With r²SCAN+SOC, we obtain for the Zn_{Ga} defect (site 2 of 3) in Y2IrPd3Ga4 (#115) (1 in 12) a DOS within ~0.4 eV of E_F of 0.512 states/eV per atom.
Calculations on V3Ag2 (#139) with HSE yield a DOS within ~0.4 eV of E_F of 0.568 states/eV per atom.
With r²SCAN, we obtain for the Y_{Zr} defect (site 1 of 2) in HfZr3O8 (#115) (8.33% Y) a net magnetic moment of the simulation cell (spin only) of 0.998 Bohr magnetons and a largest local spin magnetic moment μ_spin of 0.053 Bohr magnetons.
Calculations on Hf3Co2Ge3 (#63) with GGA-PBEsol yield a DOS within ~0.4 eV of E_F of 0.696 states/eV per atom.
With HSE, we obtain for H substituting for O (2-fold site) in InSeO3F (P21/m) (1 in 12) a calculated widest gap in the density of states around E_F of 1.991 eV, a calculated HOMO-LUMO energy gap ΔE_HL of 1.991 eV, a net magnetic moment of the simulation cell (spin only) of 1 Bohr magnetons and a largest local spin magnetic moment μ_spin of 0.200 Bohr magnetons.
Calculations on Hf3STe5 (#156) with r²SCAN+D3(BJ) yield a DOS within ~0.4 eV of E_F of 0.170 states/eV per atom.
Calculations on the (100) surface of high-temperature barium metagermanate (4.6 Å film) with r²SCAN yield an electron affinity of 1.41 eV.
Calculations on the (0001) surface of Ru6Pt (#166) (15.4 Å film) with GGA-PBEsol yield a specific surface energy of 2.75 J m-2.
Calculations on the H_{i}^× defect in Ta2NbWS8 (#187) (36-atom cell, from the pure elements) with PET-MAD-S 1.6 (machine-learned potential) (remark: doubtful: it includes the strain energy of another functional's geometry) yield a formation energy E_f of -0.02 eV.
With HSE, we obtain for the Ga_{Sn} defect in SnGeSi2O8 (#10) (1 in 4) (remark: doubtful: it includes the strain energy of another functional's geometry) a substitutional energy of 1.03 eV.
With GGA-PBEsol, we obtain for S substituting for Se in Pd3Tl2Se2 (R-3m) (1 in 8) a DOS within ~0.4 eV of E_F of 0.506 states/eV per atom.
Calculations on MnS6F2 (#12) with rVV10 (remark: not the ground state; doubtful) yield a harmonic average of the effective mass of holes over crystal directions of 3.221 m0.